Ge3Si2C (space group #156), external pressure of 2 GPa | HSE06 | theoretical band-gap energy 0.00 eV
Sr2ZrSnO6 (space group #25) | evGW@r2SCAN | theoretical band-gap energy 6.40 eV